Calculated properties

crystal & case & method & remark & H–C separation at the saddle point for the bond that forms [Å] & C–O separation at the saddle point for the bond that forms [Å] & d$_{TS}$(O–H) of the bond cleaved in the reaction [Å] & lower bound on the imaginary frequency of the transition state [cm⁻¹] & ΔE$_{ZPE}$ of the transition state with respect to the isolated reactants [eV] \\
\hline
methylated amorphous SiO2 (a model of SiOCH), with 2.8 Si-CH3 and 1.4 OH per nm² & reaction O-H* + BuCCH → O-(BuCCH·H)* (BuCCH = 1-hexyne), 1.45 nm² cell & r2SCAN+rVV10 & one patch of a glass that a learned potential made; the slab may have a lower form & 1.19 & 2.27 & 1.53 & 1125 & -0.08 \\